- Fe6CoPd5 (Immm): r²SCAN + SOC orbital moment μL of Co for b-axis magnetisation 0.063 Bohr magnetons, orbital magnetic moment of cobalt with spins along c 0.063 Bohr magnetons